## MgLaGe (I41md, tetragonal)
r2SCAN meta-GGA results
volumetric mass density: 5.037 g/cm3
average nearest-neighbor distance: 2.860 angstrom
lattice constant a: 4.465 angstrom
c lattice constant: 15.60 angstrom
mean Mg-site bond distance (CN = 3): 2.589 angstrom

## RhRu3 (Pm-3m, cubic), +2% biaxial strain in the (110) plane
DFT (PBEsol) results
volumetric mass density: 12.23 g/cm3
average nearest-neighbor distance: 2.638 angstrom
minimum distance from Ru to its nearest neighbors: 2.638 angstrom
first-shell Ru bond distance (max.): 2.718 angstrom
strain along the (110) plane normal: -1.009 %

## lead metastannate (Amm2, orthorhombic)
DFT (PBE) results
volumetric mass density: 8.718 g/cm3
average nearest-neighbor distance: 2.121 angstrom
lattice constant a: 4.119 angstrom
cell parameter along the b axis: 5.851 angstrom
c lattice constant: 5.910 angstrom
mean Sn-site bond distance (CN = 6): 2.084 angstrom
experiment: PbSnO3 (phase not stated): density 8.1 g/cm³

## AlCu (P4/mmm, tetragonal)
DFT (PBE) results
volumetric mass density: 5.589 g/cm3
average nearest-neighbor distance: 2.600 angstrom
lattice constant a: 2.906 angstrom
c lattice constant: 3.184 angstrom
mean Al-site bond distance (CN = 12): 2.702 angstrom
experiment: AlCu (η, C2/m): density 5.31 g/cm³

## Mo2SSe3 (P-3m1, trigonal), P-3m1 order with 20% unlike pairs
PBE+D3(BJ) results
volumetric mass density: 6.679 g/cm3
average nearest-neighbor distance: 2.486 angstrom
lattice constant a: 3.244 angstrom
c lattice constant: 25.15 angstrom

## Mn3W2Si (P63/mmc, hexagonal), spins alternating (0001) planes
DFT (PBEsol) results
volumetric mass density: 12.53 g/cm3
average nearest-neighbor distance: 2.457 angstrom

## GaLi (Fd-3m, cubic)
DFT (PBEsol) results
volumetric mass density: 4.386 g/cm3
average nearest-neighbor distance: 2.662 angstrom
lattice constant a: 6.147 angstrom
mean Ga-site bond distance (CN = 8): 2.662 angstrom
experiment: a = 6.195 Å (NaTl type, 300 K)

## CsGeClI2 (Pmmm)
DFT (PBE) results
volumetric mass density: 4.200 g/cm3
average nearest-neighbor distance: 3.084 angstrom
lattice constant a: 4.500 angstrom
cell parameter along the b axis: 5.253 angstrom
c lattice constant: 8.274 angstrom
mean Ge-site bond distance (CN = 2): 2.627 angstrom

## Zr2SrCaO6 (Cmmm, orthorhombic)
r2SCAN meta-GGA results
volumetric mass density: 4.947 g/cm3
average nearest-neighbor distance: 2.181 angstrom
lattice constant a: 8.058 angstrom
cell parameter along the b axis: 8.125 angstrom
c lattice constant: 4.164 angstrom
mean Ca-site bond distance (CN = 12): 2.900 angstrom

## Mg6S3Se2Te (P3m1, trigonal)
DFT (PBE) results
volumetric mass density: 2.809 g/cm3
average nearest-neighbor distance: 2.523 angstrom
lattice constant a: 4.207 angstrom
c lattice constant: 20.35 angstrom
mean Mg-site bond distance (CN = 4): 2.570 angstrom

## BiTaK2O6 (P4/mmm, tetragonal)
r2SCAN meta-GGA results
volumetric mass density: 6.909 g/cm3
average nearest-neighbor distance: 2.178 angstrom
lattice constant a: 4.077 angstrom
c lattice constant: 8.157 angstrom
mean Bi-site bond distance (CN = 6): 2.066 angstrom

## PdPtSi4 (R-3m, rhombohedral)
DFT (PBE) results
volumetric mass density: 7.337 g/cm3
average nearest-neighbor distance: 2.519 angstrom
lattice constant a: 4.358 angstrom
c lattice constant: 17.08 angstrom
mean Si-site bond distance (CN = 8): 2.652 angstrom

## FeAuNi2 (R-3m)
DFT (PBEsol) results
volumetric mass density: 12.20 g/cm3
average nearest-neighbor distance: 2.488 angstrom
lattice constant a: 2.654 angstrom
c lattice constant: 24.78 angstrom
mean Au-site bond distance (CN = 12): 2.684 angstrom

## hafnium(IV) oxide (P6422, hexagonal), at 2 GPa
DFT (PBE) results
volumetric mass density: 5.833 g/cm3
average nearest-neighbor distance: 1.945 angstrom
minimum distance from Hf to its nearest neighbors: 1.945 angstrom
first-shell Hf bond distance (max.): 1.948 angstrom
volumetric change: -19.68 %
experiment: HfO2 (phase not stated) at ambient pressure: density 10.108 g/cm³ (X-ray diffraction)

## aluminum orthoarsenate (P-421m, tetragonal)
DFT (PBEsol) results
volumetric mass density: 5.005 g/cm3
average nearest-neighbor distance: 1.834 angstrom
lattice constant a: 4.531 angstrom
c lattice constant: 5.362 angstrom
mean As-site bond distance (CN = 6): 1.859 angstrom
experiment: AlAsO4 (P3121): density 3.25 g/cm³

## R-diniobium pentoxide
PBE+D3(BJ) results
volumetric mass density: 4.494 g/cm3
average nearest-neighbor distance: 1.936 angstrom
lattice constant a: 11.86 angstrom
cell parameter along the b axis: 3.108 angstrom
c lattice constant: 5.354 angstrom
lattice angle β of the conventional cell: 95.46 deg
experiment: Nb2O5 (phase not stated): density 4.568 g/cm³ (single crystal, specific gravity, crystals from hydrosulphate fusion)